## Y8Ge5Te [I-4, No. 82], silicon replacing germanium (site 1 of 2), substitution level 1/10
SevenNet-l3i5 (machine-learned potential) results
substitution energy: 0.33 eV

## calcium titanate-type MgAl2O4, phosphorus replacing magnesium, substitution level 1/10
MACE-MPA-0 (machine-learned potential) results
substitution energy: 5.63 eV

## Rb2Pt3S4 [Fmmm, No. 69], oxygen replacing sulfur, substitution level 1/16
PBEsol results
substitution energy: 0.22 eV

## Pt2B [P63/mmc, No. 194], cadmium replacing platinum, substitution level 1/16
HSE06 results
remark: doubtful: it includes the strain energy of another functional's geometry
substitution energy: -0.04 eV

## Nb6MoCr [I4/mmm, No. 139], manganese replacing chromium, substitution level 1/4
PET-OMat-S (machine-learned potential) results
substitution energy: -0.38 eV

## Mo4Ge3Si5 [P4mm], Ta substituting for Mo (site 4 of 4), 1 in 16
PBEsol results
substitution energy: 0.20 eV

## TiSn2S2Se4 [P-3m1], Cl substituting for Se (next to 3 Ti), 1 in 16
LDA results
remark: doubtful: it includes the strain energy of another functional's geometry
substitution energy: -1.13 eV

## AgZnGa [P3m1], Ge substituting for Ga, 1 in 9
MACE-MPA-0 (machine-learned potential) results
substitution energy: 0.32 eV